Computed values

## monoclinic Ga2VBr8 [C2/m, No. 12]
r2SCAN+U+rVV10 results
average net Bader charge per Ga atom: 1.39 e
average net Bader charge per V atom: 1.36 e
average net Bader charge per Br atom: -0.52 e